Calculated properties

LaMgPtAl in Cmc21 by r2SCAN → Drude plasma frequency 3.12 eV, square root of the mean-square Fermi velocity 4.52 ×10⁵ m/s, ρλ 23.9 ×10⁻¹⁶ Ω m², minimum plasma energy ħω_p 2.88 eV, highest plasma frequency ωp in any direction 3.25 eV, ρλ product along the best axis 22.2 ×10⁻¹⁶ Ω m²
SrIn7Sn4 in P-1 by r2SCAN → Drude plasma frequency 4.17 eV, square root of the mean-square Fermi velocity 7.25 ×10⁵ m/s, ρλ 22.4 ×10⁻¹⁶ Ω m², minimum plasma energy ħω_p 3.50 eV, highest plasma frequency ωp in any direction 5.00 eV, ρλ product along the best axis 16.8 ×10⁻¹⁶ Ω m²
Mg6Pt2Sn in Immm by r2SCAN → Drude plasma frequency 3.57 eV, square root of the mean-square Fermi velocity 5.17 ×10⁵ m/s, ρλ 21.6 ×10⁻¹⁶ Ω m², minimum plasma energy ħω_p 3.43 eV, highest plasma frequency ωp in any direction 3.66 eV, ρλ product along the best axis 20.9 ×10⁻¹⁶ Ω m²
VMoCo6 in P-6m2 by r2SCAN → Drude plasma frequency 2.83 eV, square root of the mean-square Fermi velocity 3.47 ×10⁵ m/s, ρλ 25.8 ×10⁻¹⁶ Ω m², minimum plasma energy ħω_p 2.65 eV, highest plasma frequency ωp in any direction 3.17 eV, ρλ product along the best axis 19.0 ×10⁻¹⁶ Ω m²
Au2CuGa in P4/mmm by r2SCAN → Drude plasma frequency 7.99 eV, square root of the mean-square Fermi velocity 11.8 ×10⁵ m/s, ρλ 9.27 ×10⁻¹⁶ Ω m², minimum plasma energy ħω_p 7.58 eV, highest plasma frequency ωp in any direction 8.18 eV, ρλ product along the best axis 8.92 ×10⁻¹⁶ Ω m²
YZn3Si in I4mm by r2SCAN → Drude plasma frequency 4.22 eV, square root of the mean-square Fermi velocity 8.12 ×10⁵ m/s, ρλ 23.3 ×10⁻¹⁶ Ω m², minimum plasma energy ħω_p 2.94 eV, highest plasma frequency ωp in any direction 4.73 eV, ρλ product along the best axis 19.1 ×10⁻¹⁶ Ω m²
Mg2InGa2 in P4/mbm by r2SCAN → Drude plasma frequency 7.77 eV, square root of the mean-square Fermi velocity 11.5 ×10⁵ m/s, ρλ 9.76 ×10⁻¹⁶ Ω m², minimum plasma energy ħω_p 7.08 eV, highest plasma frequency ωp in any direction 8.99 eV, ρλ product along the best axis 7.92 ×10⁻¹⁶ Ω m²
Sb4AsTe7 in P-3m1 by r2SCAN+rVV10 → Drude plasma frequency 2.12 eV, square root of the mean-square Fermi velocity 3.67 ×10⁵ m/s, ρλ 44.9 ×10⁻¹⁶ Ω m², minimum plasma energy ħω_p 1.45 eV, highest plasma frequency ωp in any direction 2.39 eV, ρλ product along the best axis 37.8 ×10⁻¹⁶ Ω m²